With DFT (PBEsol), we obtain for Si substituting on the Al site at the (211) twin interface in the θ phase CuAl2 (one solute atom per 0.74 nm²) (remark: not checked against measurements) an energy change on moving the solute from a substitutional site in bulk CuAl2 to the most stable segregation site of -0.08 eV.